crystal & space group & case & theory & calculated band gap [eV] \\
\hline
Pd3Au8 & C2/m & - & DFT (PBEsol) & 0.00 \\
trigonal Mg2ZnO3 & P-3m1 & - & rMS-RPBEl & 3.18 \\
monoclinic W2V2S5Te3 & Pm & -2.25% biaxial strain in (100), no Poisson relaxation & r2SCAN+D3(BJ) & 0.00 \\
orthorhombic Sr2In2Se5 & Ima2 & - & r2SCANh & 0.97 \\
tetragonal LaCdIn2Al4 & P4/mmm & +3% strain along the [110] axis, no transverse cell relaxation & mBEEF & 0.00 \\
tetragonal Sr2CdAl7 & P-4m2 & - & HSE06 hybrid DFT & 0.00 \\
MnPtNi2 & P4/mmm & on the lattice of MnPtPd2 & r2SCAN meta-GGA & 0.00 \\
CuAlF4 & P-43m & at 6 GPa & r2SCAN meta-GGA & 0.91 \\
rhombohedral Fe2Co2In & R-3m & - & DFT-LDA & 0.00 \\
tetragonal U2Cu4As5 & I4/mmm & - & PBEsol+D3(BJ) & 0.00 \\
hexagonal La2YScO6 & P-6m2 & - & HSE06 hybrid DFT & 3.03 \\
monoclinic Ag3InP2O8 & C2/m & biaxially strained by +3% in the (001) plane & DFT (PBEsol) & 1.19 \\